DFT results

hexagonal AuAg3 (P63/mmc) was studied in revPBE, where its density of states within about 0.2 eV of the Fermi level equals 0.295 states/eV per atom.

Within DFT-PBEsol, the (100) orthorhombic ordered W0.5Mo0.5 surface (Cmmm) (11.1-Å-thick slab) is found to have a density of states within about 0.2 eV of the Fermi level of 0.909 states/eV per atom.

Within DFT-PBEsol, the (10-10) hexagonal Ge surface (P63/mmc) (10.3-Å-thick slab) (remark: doubtful: the cells may differ in a second way, such as a distortion that only some of them made, so their differences needn't come from the stated change) is found to have a density of states within about 0.2 eV of the Fermi level of 0.334 states/eV per atom.

Within DFT (LDA), the (001) Ag surface (4.1-Å-thick slab) is found to have a density of states within about 0.2 eV of the Fermi level of 0.327 states/eV per atom.

the (001) B20 MnSi surface (8.9-Å-thick slab) was studied in DFT-PBEsol, where its density of states within about 0.2 eV of the Fermi level equals 0.567 states/eV per atom, its spin polarisation near the Fermi level equals -37.93 % and its largest spin moment on one atom equals 2.708 μB.

Within DFT (LDA), the (100) surface of Ti2Mo2CN (I-4m2) (6.3 Å film) is found to have a density of states within about 0.2 eV of the Fermi level of 0.844 states/eV per atom.

the (010) monoclinic ordered NiGe0.5Si0.5 surface (P21/m) (6.9-Å-thick slab) was studied in DFT-PBE, where its density of states within about 0.2 eV of the Fermi level equals 0.463 states/eV per atom.

A two-dimensional (2D) nanosheet of trigonal SiTe2 (P-3m1) (3 ML) was studied in DFT (LDA), where its density of states within about 0.2 eV of the Fermi level equals 0.486 states/eV per atom.

Within DFT-PBEsol, monoclinic Hf4PtCd (C2/m) is found to have a density of states within about 0.2 eV of the Fermi level of 0.599 states/eV per atom.

Within DFT-PBEsol, the (110) tetragonal Mn2NiAu surface (P4/mmm) (8.3-Å-thick slab) is found to have a density of states within about 0.2 eV of the Fermi level of 0.532 states/eV per atom and a largest spin moment on one atom of 3.824 μB.

Within DFT (LDA), the (11-20) hexagonal PbGe2C surface (P-6m2) (5.9-Å-thick slab) is found to have a density of states within about 0.2 eV of the Fermi level of 0.367 states/eV per atom.

the (100) FeB-type TiSi surface (9.8-Å-thick slab) was studied in DFT-PBE, where its density of states within about 0.2 eV of the Fermi level equals 0.588 states/eV per atom.

A (001) slab of HfNi4As2 (thickness: approx. 8 Å, indexing: ordered cell, substitution: Co for outermost Ni) was studied in r2SCAN+rVV10, where its density of states within about 0.2 eV of the Fermi level equals 0.830 states/eV per atom, its spin polarisation near the Fermi level equals -64.06 % and its largest spin moment on one atom equals 1.732 μB.

rhombohedral Hf2CO (R-3m) was studied in DFT (LDA), where its density of states within about 0.2 eV of the Fermi level equals 0.263 states/eV per atom and its mean Fermi velocity equals 6.855 10⁵ m/s.

The (110) surface of CoAuCuIn (F-43m) (6.4 Å film) was studied in AM05, where its density of states within about 0.2 eV of the Fermi level equals 1.124 states/eV per atom.

Within DFT-PBEsol, a (0001) slab of Zr3Al (around 10 angstroms thick, outermost zirconium swapped out for hafnium) is found to have a density of states within about 0.2 eV of the Fermi level of 1.449 states/eV per atom.

The (101) surface of BaCr2As2 (I4/mmm) (11.5 Å film) was studied in DFT (LDA) (remark: not the ground state), where its density of states within about 0.2 eV of the Fermi level equals 0.751 states/eV per atom, its spin polarisation near the Fermi level equals -15.14 % and its largest spin moment on one atom equals 3.317 μB.

the (100) orthorhombic PtNiSi2 surface (Pmn21) (3.5-Å-thick slab) was studied in DFT-r2SCAN, where its density of states within about 0.2 eV of the Fermi level equals 0.571 states/eV per atom.

Within DFT-PBEsol, a two-dimensional (2D) nanosheet of tetragonal ordered FeS0.5Se0.5 (P4mm) (layer number N = 1) is found to have a density of states within about 0.2 eV of the Fermi level of 0.613 states/eV per atom.

tetragonal CoNiAl2 (P4/mmm) was studied in DFT-PBE, where its density of states within about 0.2 eV of the Fermi level equals 0.458 states/eV per atom, its mean Fermi velocity equals 4.918 10⁵ m/s, its spin polarisation near the Fermi level equals 21.20 % and its largest spin moment on one atom equals 0.533 μB.

Within DFT-PBEsol, the (11-20) trigonal CoAgCu surface (P3m1) (4.0-Å-thick slab) (remark: not the ground state) is found to have a density of states within about 0.2 eV of the Fermi level of 0.871 states/eV per atom, a spin polarisation near the Fermi level of -61.85 % and a largest spin moment on one atom of 1.858 μB.

the (100) orthorhombic Cu3Sn surface (Pmmn) (8.7-Å-thick slab) was studied in DFT-r2SCAN, where its density of states within about 0.2 eV of the Fermi level equals 0.302 states/eV per atom.

Within DFT-PBEsol, the (001) rock salt InP surface (Fm-3m) (13.6-Å-thick slab) is found to have a density of states within about 0.2 eV of the Fermi level of 0.526 states/eV per atom.

Within DFT-PBE, a (110) slab of Sc2PtZn (around 9 angstroms thick, outermost scandium swapped out for lutetium) is found to have a density of states within about 0.2 eV of the Fermi level of 0.628 states/eV per atom.

Within DFT-r2SCAN, the (100) surface of CoNiSi4 (Pmmn) (7.6 Å film) is found to have a density of states within about 0.2 eV of the Fermi level of 0.390 states/eV per atom.

The (001) surface of NaTl (Fd-3m) (3.7 Å film) was studied in DFT-PBEsol (remark: doubtful), where its density of states within about 0.2 eV of the Fermi level equals 0.555 states/eV per atom.

Within rev-vdW-DF2, cubic Li2LuIn (Fm-3m) is found to have a density of states within about 0.2 eV of the Fermi level of 0.222 states/eV per atom and a mean Fermi velocity of 3.957 10⁵ m/s.

Within r2SCAN+rVV10, a two-dimensional (2D) nanosheet of monoclinic NbWTe4 (Cm) (layer number N = 1) is found to have a density of states within about 0.2 eV of the Fermi level of 0.575 states/eV per atom.

Within DFT-PBEsol, tetragonal HfTi2N3 (I4/mmm) is found to have a density of states within about 0.2 eV of the Fermi level of 0.352 states/eV per atom, a shear modulus (Hill average) of 183.1 GPa, a Young's modulus (Hill average) of 452.7 GPa, an elastic constant C11 of 542.3 GPa, an elastic constant C12 of 223.8 GPa and an elastic constant C13 of 116.0 GPa.

Within DFT-PBEsol, the (010) orthorhombic CoNiGeSi surface (Pmn21) (10.5-Å-thick slab) is found to have a density of states within about 0.2 eV of the Fermi level of 0.771 states/eV per atom.

CoPd2Ni (Pmmm) was studied in DFT (LDA), where its density of states within about 0.2 eV of the Fermi level equals 1.246 states/eV per atom, its mean Fermi velocity equals 2.747 10⁵ m/s, its spin polarisation near the Fermi level equals -67.84 % and its largest spin moment on one atom equals 1.868 μB.

the (001) alpha-ZrSi surface (Pnma) (7.9-Å-thick slab) was studied in DFT-r2SCAN, where its density of states within about 0.2 eV of the Fermi level equals 0.792 states/eV per atom.